1. SiO$_2$ glass of ordinary density modelled by the bond-switching method, reaction Si-O + HF → Si-F + H-O of one molecule with one Si-O bond, at one 1.63 Å bond picked as typical, with the attacked Si bonded to 4 O, and the leaving O to 2 Si at an angle of 130° to the bond, in the product: r2SCAN+rVV10 (remark: the glass is a bond-switching model) distance from the attacked Si to the leaving O 2.58 Å, distance from the attacked Si to the molecule's F 1.59 Å, distance from the molecule's F to the transferred H 3.31 Å, distance from the leaving O to the transferred H 0.98 Å
2. porous organosilicate glass (SiCOH) with two methyl groups to three Si (modelled as Si27C18O45H54), reaction Si-O + HBr → Si-Br + H-O of one molecule with one Si-O bond, at one 1.63 Å bond picked for a low product, with the attacked Si bonded to 3 O and 1 C, and the leaving O to 2 Si at an angle of 151° to the bond, in the product: r2SCAN+rVV10 (remark: the glass is a bond-switching model) distance from the attacked Si to the leaving O 4.50 Å, distance from the attacked Si to the molecule's Br 2.25 Å, distance from the molecule's Br to the transferred H 2.48 Å, distance from the leaving O to the transferred H 0.97 Å
3. non-crystalline La$_2$Si$_2$O$_7$, reaction Si-O + H2O → Si-OH + H-O of one molecule with one Si-O bond, at one 1.61 Å bond picked for a low transition state, with the attacked Si bonded to 4 O, and the leaving O to 1 Si and 2 La at angles of 115° and 144° to the bond, in the product: r2SCAN+rVV10 (remark: a learned potential made the glass; other bonds change too; the attacked bond doesn't fully break) distance from the attacked Si to the leaving O 1.77 Å, distance from the attacked Si to the molecule's O 1.83 Å, distance from the molecule's O to the transferred H 2.19 Å, distance from the leaving O to the transferred H 0.98 Å
4. organosilicate glass (SiCOH) with 25% of its bridges as Si-CH$_2$-Si (Si$_{32}$C$_{16}$O$_{48}$H$_{32}$ model), reaction Si-O + HF → Si-F + H-O of one molecule with one Si-O bond, at one 1.63 Å bond picked for a low transition state, with the attacked Si bonded to 3 O and 1 C, and the leaving O to 2 Si at an angle of 138° to the bond, with the molecule beside it, before it reacts: r2SCAN+rVV10 (remark: the glass is a bond-switching model) distance from the attacked Si to the leaving O 1.66 Å, distance from the attacked Si to the molecule's F 3.58 Å, distance from the molecule's F to the transferred H 0.95 Å, distance from the leaving O to the transferred H 1.69 Å
5. x = 1.5 composition of a-SiOₓ modeled by Si$_{44}$O$_{66}$, reaction Si-O + H2O → Si-OH + H-O of one molecule with one Si-O bond, at one 1.63 Å bond picked for a low product, with the attacked Si bonded to 4 O, and the leaving O to 2 Si at an angle of 153° to the bond, in the product: r2SCAN+rVV10 (remark: the glass is a bond-switching model) distance from the attacked Si to the leaving O 2.64 Å, distance from the attacked Si to the molecule's O 1.64 Å, distance from the molecule's O to the transferred H 3.41 Å, distance from the leaving O to the transferred H 0.98 Å
6. amorphous SiOₓ with x = 1.75 (modelled as Si40O70), reaction Si-O + HF → Si-F + H-O of one molecule with one Si-O bond, at one 1.63 Å bond picked for a low transition state, with the attacked Si bonded to 4 O, and the leaving O to 2 Si at an angle of 119° to the bond, in the product: r2SCAN+rVV10 (remark: the glass is a bond-switching model; the attacked bond doesn't fully break) distance from the attacked Si to the leaving O 1.82 Å, distance from the attacked Si to the molecule's F 1.70 Å, distance from the molecule's F to the transferred H 2.13 Å, distance from the leaving O to the transferred H 0.98 Å
7. non-crystalline ZrSiO$_4$, reaction Si-O + H2O → Si-OH + H-O of one molecule with one Si-O bond, at one 1.67 Å bond picked as typical, with the attacked Si bonded to 4 O, and the leaving O to 1 Si and 2 Zr at angles of 126° and 129° to the bond, in the product: r2SCAN+rVV10 (remark: a learned potential made the glass; other bonds change too; the attacked bond doesn't fully break) distance from the attacked Si to the leaving O 1.78 Å, distance from the attacked Si to the molecule's O 1.75 Å, distance from the molecule's O to the transferred H 2.74 Å, distance from the leaving O to the transferred H 0.98 Å
8. non-crystalline Si$_2$N$_2$O, reaction Si-O + H2O → Si-OH + H-O of one molecule with one Si-O bond, at one 1.63 Å bond picked for a low transition state, with the attacked Si bonded to 3 O and 1 N, and the leaving O to 2 Si at an angle of 120° to the bond, in the product: r2SCAN+rVV10 (remark: a learned potential made the glass; the attacked bond doesn't fully break) distance from the attacked Si to the leaving O 1.94 Å, distance from the attacked Si to the molecule's O 1.66 Å, distance from the molecule's O to the transferred H 2.55 Å, distance from the leaving O to the transferred H 1.00 Å